Computed values

- TaSbNbAsO10 [No. 38]: r2SCAN (remark: doubtful) hole mass (harmonic mean over directions) 3.437 m_e
- Sr2BaSi6N2O12 [No. 147]: WC hole mass (harmonic mean over directions) 2.071 m_e
- Mo3WTe4SSe3 [No. 6]: rev-vdW-DF2 hole mass (harmonic mean over directions) 1.534 m_e, energy of mixing from WMo3S5Se3 and WMo3Te5Se3 in the Pm structure 8.577 meV/atom
- Ge2SSe [No. 11], two-dimensional crystal, 1-layer: WC hole mass (harmonic mean over directions) 0.286 m_e